DFT results

crystal & space group & functional & remark & energy of mixing from KLaSn2O6 and KLaZr2O6 in the I-42m structure [meV/atom] \\
\hline
tetragonal KLaZrSnO₆ & I-4 & MACE-MPA-0 (machine-learned potential) & doubtful: the cell and its end members may not have kept one structure & -13.31 \\